## amorphous silicon nitride with excess silicon and 13 at.% incorporated H (SiN:H, simulated as Si52N56H16), reaction Si-Si + HCl → Si-Cl + H-Si of one molecule with one Si-Si bond, at one 2.28 Å bond picked as typical, with the attacked Si bonded to 2 N and 2 Si, and the leaving Si to 2 N and 2 Si at angles of 86°, 102° and 119° to the bond, before the molecule comes
r²SCAN+rVV10 results
remark: the glass is a bond-switching model
Bader charge on the attacked Si atom: 1.44 e
q_Bader(leaving Si): 1.45 e

## FSG (SiOF) with 7 at.% F (modeled as Si36F8O68), reaction Si-O + HBr → Si-Br + H-O of one molecule with one Si-O bond, at one 1.62 Å bond picked for a low transition state, with the attacked Si bonded to 1 F and 3 O, and the leaving O to 2 Si at an angle of 122° to the bond, in the product
r²SCAN+rVV10 results
remark: the glass is a bond-switching model; the attacked bond doesn't fully break
Bader charge on the attacked Si atom: 3.15 e
q_Bader(leaving O): -1.49 e
Bader charge of the molecule-derived Br: -0.66 e
Bader charge of the transferred hydrogen: 0.66 e

## non-crystalline SiOₓ of composition x = 1.75 (Si40O70 cell), reaction Si-Si + HCl → Si-Cl + H-Si of one molecule with one Si-Si bond, at one 2.35 Å bond picked for a low transition state, with the attacked Si bonded to 3 O and 1 Si, and the leaving Si to 3 O and 1 Si at angles of 105°, 112° and 116° to the bond, in the product
r²SCAN+rVV10 results
remark: the glass is a bond-switching model
Bader charge on the attacked Si atom: 3.20 e
q_Bader(leaving Si): 3.12 e
Bader charge of the molecule-derived Cl: -0.76 e
Bader charge of the transferred hydrogen: -0.66 e

## hydrogenated amorphous silicon carbonitride (a-SiCN:H, 21 at.% H, Si46N32C26H28 cell), reaction Si-H + HBr → Si-Br + H2 of one molecule with one Si-H bond, at one 1.49 Å bond picked for a low product, with the attacked Si bonded to 1 H, 2 N and 1 C, and the leaving H to 1 Si, in the product
r²SCAN+rVV10 results
remark: the glass is a bond-switching model
Bader charge on the attacked Si atom: 2.87 e
Bader charge of the molecule-derived Br: -0.71 e

## a-SiC:H with 42 at.% H (modeled as Si40C44H60), reaction Si-Si + H2S → Si-SH + H-Si of one molecule with one Si-Si bond, at one 2.21 Å bond picked for a low transition state, with the attacked Si bonded to 1 H, 2 C and 1 Si, and the leaving Si to 3 C and 1 Si at angles of 88°, 100° and 115° to the bond, with the molecule beside it, before it reacts
r²SCAN+rVV10 results
remark: the glass is a bond-switching model
Bader charge on the attacked Si atom: 1.69 e
q_Bader(leaving Si): 2.28 e
Bader charge of the molecule-derived S: 0.11 e
Bader charge of the transferred hydrogen: -0.05 e

## amorphous phase of Hf2Si2O5N2, reaction Si-N + HCl → Si-Cl + H-N of one molecule with one Si-N bond, at one 1.78 Å bond picked for a low product and as typical, with the attacked Si bonded to 3 O and 1 N, and the leaving N to 3 Si at angles of 116° and 120° to the bond, in the product
r²SCAN+rVV10 results
remark: a learned potential made the glass; the molecule falls apart with no barrier
Bader charge on the attacked Si atom: 3.19 e
q_Bader(leaving N): -2.02 e
Bader charge of the molecule-derived Cl: -0.78 e
Bader charge of the transferred hydrogen: 0.49 e

## amorphous La2Si2O7, reaction Si-O + HBr → Si-Br + H-O of one molecule with one Si-O bond, at one 1.66 Å bond picked for a low transition state, with the attacked Si bonded to 4 O, and the leaving O to 2 Si at an angle of 123° to the bond, at the transition state
r²SCAN+rVV10 results
remark: a learned potential made the glass; other bonds change too; the highest of 2 saddles
Bader charge on the attacked Si atom: 3.10 e
q_Bader(leaving O): -1.49 e
Bader charge of the molecule-derived Br: -0.65 e
Bader charge of the transferred hydrogen: 0.60 e

## SiO2 in a low-density amorphous state, reaction Si-O + H2 → Si-H + H-O of one molecule with one Si-O bond, TS for attack on Si with 4 O ligands, at one bond of length 1.62 Å selected for a low transition state, leaving O attached to 2 Si at 129° relative to the bond
r²SCAN+rVV10 results
remark: the glass is a bond-switching model
Bader charge on the attacked Si atom: 3.21 e
q_Bader(leaving O): -1.55 e
net Bader charge on the reacting molecule's attacking H: -0.58 e
Bader charge of the transferred hydrogen: 0.56 e

## amorphous SiOₓ with x = 1.5 (modelled as Si44O66), reaction Si-Si + H2 → Si-H + H-Si of one molecule with one Si-Si bond, at one 2.41 Å bond picked as typical, with the attacked Si bonded to 4 Si, and the leaving Si to 2 O and 2 Si at angles of 102°, 110° and 118° to the bond, before the molecule comes
r²SCAN+rVV10 results
remark: the glass is a bond-switching model
Bader charge on the attacked Si atom: 0.24 e
q_Bader(leaving Si): 1.77 e

## H-free amorphous silicon oxycarbide with 9 at.% C (Si42C10O64 model), reaction Si-O + CH3OH → Si-OCH3 + H-O of one molecule with one Si-O bond, at one 1.68 Å bond picked for a low product, with the attacked Si bonded to 3 O and 1 C, and the leaving O to 2 Si at an angle of 125° to the bond, with the molecule beside it, before it reacts
r²SCAN+rVV10 results
remark: the glass is a bond-switching model
Bader charge on the attacked Si atom: 3.13 e
q_Bader(leaving O): -1.62 e
Bader charge of the molecule-derived O: -1.26 e
Bader charge of the transferred hydrogen: 0.66 e

## amorphous SiOCN network in which 11% of the atoms are hydrogen (simulation cell Si40O40N18C10H14), reaction Si-N + CH3OH → Si-OCH3 + H-N of one molecule with one Si-N bond, at one 1.74 Å bond picked for a low transition state, with the attacked Si bonded to 1 O and 3 N, and the leaving N to 3 Si at angles of 110° and 115° to the bond, in the product
r²SCAN+rVV10 results
remark: the glass is a bond-switching model; the attacked bond doesn't fully break
Bader charge on the attacked Si atom: 3.16 e
q_Bader(leaving N): -2.06 e
Bader charge of the molecule-derived O: -1.37 e
Bader charge of the transferred hydrogen: 0.51 e

## organosilicate glass (SiCOH) with one methyl group to three Si (modelled as Si30C10O55H30), reaction Si-O + H2S → Si-SH + H-O of one molecule with one Si-O bond, at one 1.62 Å bond picked for a low transition state, with the attacked Si bonded to 4 O, and the leaving O to 2 Si at an angle of 122° to the bond, with the molecule beside it, before it reacts
r²SCAN+rVV10 results
remark: the glass is a bond-switching model
Bader charge on the attacked Si atom: 3.26 e
q_Bader(leaving O): -1.63 e
Bader charge of the molecule-derived S: 0.05 e
Bader charge of the transferred hydrogen: -0.02 e